* β-Si3N4 (0001) facet functionalized with NH2 at 6.0/nm² and NH at 6.0/nm², V atom (in C6H14O3V; bonded to 3 O, and to N of the surface) of the adsorbed product of the step N-H* + VO(OiPr)3 → N-VO(OiPr)2* + iPrOH, surface concentration Γ = 0.67 nm⁻²: r2SCAN+rVV10 (remark: the product may have lower forms) shortest bond length V-O 1.58 Å, longest bond length V-O 1.78 Å, bond length V-N (to the surface) 1.83 Å, height above the adsorbate-free surface's top heavy atom 1.7 Å
* the sublimation 1/2 Ba2(C9H19N4)4(s) → BaC18H38N8(g) (C9H19N4 has SMILES CC(=CC(C)=NN(C)C)[N-]N(C)C), molecular crystal, space group P-1, 1 formula unit per primitive cell: r2SCAN+rVV10//rev-vdW-DF2 (remark: the same calculation in rev-vdW-DF2 missed its lab check on differences between like compounds) static sublimation energy (no vibrations) 207.1 kJ/mol, sublimation enthalpy at 298 K 200.5 kJ/mol
* amorphous In-Zn oxide (In:Zn = 1:2), O atom (bonded to 3 In and 1 Zn; 2.64 Å from the defect) at interstitial H (charge -1; as H on metal; nearest metals Zn at 1.6 Å, In at 1.8 Å, Zn at 2.4 Å, Zn at 2.9 Å and Zn at 3.1 Å): r2SCAN meta-GGA (remark: not checked against measurements; a learned potential made the glass; usually not the lowest form at this charge; without the cell's charged background, about 0.2 eV higher per unit of positive charge; with the core hole its sign may differ) initial-state O 1s binding-energy shift (relative to its element's mean in the defect-free film) -0.02 eV, initial-state O 1s binding-energy shift (relative to the same atom without the defect) -0.26 eV
* amorphous As2Se3, one Ar atom, at one cell's bottleneck, in a ring of 6 As and 5 Se atoms, centred 2.1 Å from the nearest atom of the undisturbed glass, closest contact Ar to As 3.09 Å, at the transition state: r2SCAN+rVV10 (remark: a learned potential made the glass; the top is approximate, as no saddle converged) Bader charge of Ar -0.05 e, largest displacement of an atom of the glass 1.03 Å, strain energy of the glass 0.65 eV